formula; symmetry; case; functional; remark; me* [m_e]
Ti3La4O12; No. 148; +0.8% (0001) biaxial strain; DFT (PBEsol); doubtful; 1.58